First-principles data

According to LAK on r²SCAN geometries, an O atom (bonded to 2 Ga and 1 Zn; 2.65 Å from the defect) at an O vacancy (charge 0; the missing O was bonded to 2 In and 1 Ga; nearest metals Ga at 1.5 Å, In at 1.8 Å, In at 2.4 Å, Zn at 3.2 Å and Zn at 3.2 Å) in amorphous InGaZnO4 cooled from the melt at 3 K/ps (remark: such values missed their lab check; a learned potential made the glass) has an oxygen-17 quadrupolar coupling C_Q of 4.71 MHz.